Within r²SCAN+rVV10, orthorhombic InMnSr2Se5 (space group Cmc21) is found to have a minimum In–Se interatomic distance of 2.51 Å, a minimum Mn–Se interatomic distance of 2.58 Å and a minimum Sr–Se interatomic distance of 3.02 Å. monoclinic Ga3CoY3 (space group C2/m) was studied in r2SCAN, where its minimum Co–Ga interatomic distance equals 2.44 Å, its closest Ga–Ga contact distance equals 2.59 Å and its minimum Y–Ga interatomic distance equals 2.96 Å. Within r2SCAN, Sc2Cr4Ge5 (space group Ibam) is found to have a minimum Cr–Ge interatomic distance of 2.49 Å and a minimum Sc–Ge interatomic distance of 2.68 Å. orthorhombic Sn2CdS3 (space group Imm2) was studied in r²SCAN+rVV10, where its minimum Cd–S interatomic distance equals 2.54 Å and its minimum Sn–S interatomic distance equals 2.65 Å.